DFT results

crystal	space group	system	functional	remark	result
RuH<sub>2</sub>(PF<sub>3</sub>)<sub>4</sub> adsorbed on the Ru(0001) surface	-	-	detailed balance with unit sticking on rev-vdW-DF2	this method missed its lab check on binding energies; an adsorbed state has a lower form, perhaps behind a barrier; some starts fell apart, so it may be short-lived	log10 of the desorption rate constant in s⁻¹ (200 °C) 11.6; log10 of the desorption rate constant in s⁻¹ (300 °C) 12.7; log10 of the desorption rate constant in s⁻¹ (400 °C) 13.4
wz-GaN with a cation-site Gd concentration of 8.33%	-	(0001) film, -2% biaxial strain, Ga<sub>44</sub>Gd<sub>4</sub>N<sub>48</sub> SQS cell, homogeneous polarization switching via the h-BN-like structure	PBEsol	not checked against measurements	switching barrier 560.4 meV per formula unit; energy of the reversed state relative to the start, with the dopants left in place 0.3 meV per formula unit
hexagonal AlN	P6<sub>3</sub>mc	intrinsic I<sub>1</sub> fault on the (0001) plane, hole concentration 10×10²⁰ cm⁻³	r2SCAN	-	expansion normal to the fault 0.038 Å
reaction SiCl<sub>2</sub>(CO)(g) → SiCl<sub>2</sub>(g) + CO(g)	-	-	CCSD(T)//ωB97X-D3(BJ)	not checked against measurements	bond dissociation energy at 0 K 0.03 eV
gas-phase reaction MgH2 + H2O → MgH(OH) + H2	-	-	ωB97M(2)//PBE0-D3(BJ)	not checked against measurements	reaction enthalpy at 298 K -105.1 kJ/mol
bare Mo(110)	-	CF3COOH adsorbed, 1.12 nm² cell, gas at 10 Pa	transition-state theory on rev-vdW-DF2//r2SCAN+rVV10	this method missed its lab check on desorption	log10 of the equilibrium fractional coverage by the intact molecule, ignoring reactions (250 °C) 0.0
C dangling bond (backed by three C, a C on a Si site of the top layer) with added OH near the interface of SiO2 on the polar faces of 4H-SiC (model 4)	-	4H-SiC(0001) Si-face/SiO<sub>2</sub>, interface no. 1, 1.1 Å on the semiconductor side	HISS	one site in one model; the site was built around H, so may be tight; a lower structure may be missing; not checked against measurements	binding energy (positive if bound) relative to a free OH radical (charge 0 before and after) 3.71 eV; binding energy (positive if bound) relative to a free OH radical (Fermi level at the VBM of 4H-SiC) 2.05 eV; binding energy (positive if bound) relative to a free OH radical (Fermi level at mid-gap of 4H-SiC) 3.71 eV; binding energy (positive if bound) relative to a free OH radical (Fermi level at the CBM of 4H-SiC) 3.71 eV
the aqueous cleavage of the Ge-Si bond of GeH(GeH3)2-SiH3 (a cluster model of SiGe) by OH⁻	-	3 further explicit waters, etchant at 1 mol/L, direct path with no adduct	LC-ωPBE-D3(BJ)/SMD//B3LYP-D4	this method missed its lab check; ωB97M-V's barriers for Ge and SiGe are far above those from measured etch rates	Gibbs energy barrier at 25 °C (largest rise from the reactants or any minimum reached first) 136.3 kJ/mol; log10 of the Eyring rate per bond in s⁻¹ (25 °C, 1 mol/L of etchant) -11.1